Calculated properties

LC-ωPBE-D3(BJ)/SMD//B3LYP-D4 run on reaction of aqueous OH⁻ and N(CH3)4⁺ with Si(SiH3)2F-H that breaks its Si-H bond (a cluster representing silicon), 3 further explicit waters, etchant at 1 mol/L, its parts already together, associative path (remark: this method missed its lab check) finished: Gibbs free energy of the intermediate (adduct) relative to the separated reactants at 25 °C = -22.3 kJ mol⁻¹, relative Gibbs free energy of transition state 2 at 25 °C (Si–H bond cleavage plus 2 H transfers, separated reactants = 0) = 27.7 kJ mol⁻¹, G_rel of the product complex (25 °C, reference: infinitely separated reactants) = -92.7 kJ mol⁻¹